r2SCAN+rVV10 gives an adsorbed Al atom on an isolated single layer of 2D antimony in the buckled honeycomb phase (remark: depends on the cell's size; not checked against measurements) a binding energy of the free neutral atom to the sheet (positive if bound) of 2.44 eV.
HSE gives an adatom of Mn on free-standing monolayer 2H-MoS2 (remark: not checked against measurements) a binding energy of the free neutral atom to the sheet (positive if bound) of 0.43 eV.
r2SCAN+rVV10 predicts that interstitial manganese within the layer of free-standing single-layer 2H-MoTe2 (remark: not checked against measurements) has a binding energy of the free neutral atom to the sheet (positive if bound) of 2.46 eV.
rev-vdW-DF2 gives an adatom of Si on free-standing monolayer 1T-SnS2 (remark: depends on the cell's size; the same atoms are lower as another defect; not checked against measurements) a binding energy of the free neutral atom to the sheet (positive if bound) of 3.50 eV.